Simulation summary

Calculations on ordered Hf$_{0.75}$Zr$_{0.25}$O$_{2}$ [Amm2] with SCAN (remark: doubtful) yield a directionally averaged hole effective mass (harmonic mean) of 1.252 m_0.

Calculations on BaSrZr$_{2}$O$_{6}$ [Fm-3m] (-2.4% (001) biaxial strain, out-of-plane dimension fixed) with DFT-LDA (remark: doubtful) yield a directionally averaged hole effective mass (harmonic mean) of 1.172 m_0.

With r2SCAN meta-GGA, we obtain for Sc2TaNbO8 [I-4] (-3% biaxial strain in the (001) plane, other dimensions held) a directionally averaged hole effective mass (harmonic mean) of 1.574 m_0 and an avg. in-plane stress (+ = tension) of -17.55 GPa.

With r2SCAN+rVV10, we obtain for MnCdC$_{2}$O$_{6}$ [R-3] a directionally averaged hole effective mass (harmonic mean) of 3.613 m_0 and a largest atomic spin magnetic moment of 4.231 μ_B.

Calculations on LuInGa2O6 [R3] with LDA (VWN) (remark: doubtful) yield a directionally averaged hole effective mass (harmonic mean) of 2.512 m_0.

With WC, we obtain for rock-salt NaF [Fm-3m] a directionally averaged hole effective mass (harmonic mean) of 2.322 m_0.

With GGA-PBEsol, we obtain for LaYAl$_{2}$O$_{6}$ [I-42m] (3 GPa) a directionally averaged hole effective mass (harmonic mean) of 1.043 m_0.

With r2SCAN+D4, we obtain for rock-salt CaO [Fm-3m] (at 0.5 GPa) a directionally averaged hole effective mass (harmonic mean) of 0.879 m_0.